DFT results

Ni2SbTe3 (C2/m) | r2SCAN | ΔE_f: -0.2 eV/atom
C20H14ClFeNO2 (P-1) | r2SCAN+rVV10 | average N Bader charge: -1.31 e | average H Bader charge: 0.09 e | average Fe Bader charge: 0.84 e | average C Bader charge: 0.09 e | average O Bader charge: -1.20 e | average Cl Bader charge: -0.27 e
intermetallic Na3Ag2Sn4 (C2/m) | r2SCAN | ΔE_f: -0.2 eV/atom
Na2AlSi3O8(OH) (P-1) | r2SCAN | elastic modulus c45: -3.6 GPa | elastic modulus c46: 0.8 GPa | elastic modulus c56: -0.8 GPa
NaY(SeO3)2 (Pna2_1) | r2SCAN | electron DOS effective mass: 5.1 mₑ | effective conduction band density of states (300 K): 2.9e+20 cm⁻³ | CB1–CB2 separation: 0.00 eV | m_h: 4.1 mₑ | hole DOS effective mass: 5.4 mₑ | effective valence band density of states (300 K): 3.2e+20 cm⁻³
Sc6NiZn5 (Cmmm) | r2SCAN | V_zz(Ni): -0.99 ×10²¹ V/m² | asymmetry parameter η of the Ni EFG tensor: 0.14 | size of the Ni NMR quadrupolar coupling C_Q: 3.86 MHz | position of the highest-frequency peak in the nickel NQR spectrum: 1.94 MHz
sodium manganese neptunium nitride (Na4MnNp3N8) (P-1) | r2SCAN | electron mass 5° off the [101] direction: 0.34 mₑ | electron mass 3° off the [10−1] direction: 11 mₑ | conduction-band effective mass 3° off the ac-plane normal: 30 mₑ
MgMn(OH)2Cl2 (P3m1) | HSE06 | theoretical smallest valence-to-conduction band separation at the same k-point: 4.79 eV
CoNiAs (P4/nmm) | r2SCAN | atomic volume: 12 Å³ per atom
radium europium nickel oxide (RaEu2NiO5) (Immm) | r2SCAN+U | theoretical smallest valence-to-conduction band separation at the same k-point: 0.36 eV | theoretical E_gap with SO coupling: 0.24 eV
Ni2TeSe (Amm2) | HSE06 | theoretical band gap: 0.0 eV
magnesium rhodium gallium boride (Mg3Rh3Ga2B) (P-62m) | r2SCAN | elastic modulus c11: 213 GPa | elastic modulus c12: 104 GPa | elastic modulus c13: 94.8 GPa | elastic modulus c33: 162 GPa | elastic modulus c44: 72.6 GPa